Simulation summary

| crystal | space group | case | theory | remark | result |
|---|---|---|---|---|---|
| Sr2NbSnO6 (strontium niobium tin oxide) | P4/mmm, No. 123 | - | PBE | - | density of states within about 0.2 eV of the Fermi level 0.132 states/eV per atom |
| Cu3Ag3Sn2 intermetallic | P4mm, No. 99 | - | PBE | doubtful | density of states within about 0.2 eV of the Fermi level 0.336 states/eV per atom |
| AgOsCa2O6 | Fm-3m | - | rVV10 | - | density of states within about 0.2 eV of the Fermi level 0.762 states/eV per atom; spin polarisation near the Fermi level 65.49 %; largest spin moment on one atom 0.580 μB |
| PbCdS2 (lead cadmium sulfide) | Cm, No. 8 | - | vdW-DF-cx | - | density of states within about 0.2 eV of the Fermi level 0.080 states/eV per atom |
| HfSiTe | - | sheet, +2% biaxial strain in its plane | BLYP | doubtful | density of states within about 0.2 eV of the Fermi level 0.288 states/eV per atom; energy relative to the unstrained cell 9.657 meV/atom |
| La2ScTiO6 (lanthanum scandium titanium oxide) | P4/mmm, No. 123 | - | PBE | - | density of states within about 0.2 eV of the Fermi level 0.485 states/eV per atom; spin polarisation near the Fermi level 20.77 % |
| WNbCSi | R3m, No. 160 | +1.2% equibiaxial strain in (0001) | PBEsol | - | density of states within about 0.2 eV of the Fermi level 0.771 states/eV per atom; mean Fermi velocity 3.935 10⁵ m/s; energy relative to the unstrained cell 2.250 meV/atom; mean in-plane stress, positive in tension 2.271 GPa |
| SrMn2As2 | P-3m1 | - | PBE | doubtful | density of states within about 0.2 eV of the Fermi level 0.239 states/eV per atom |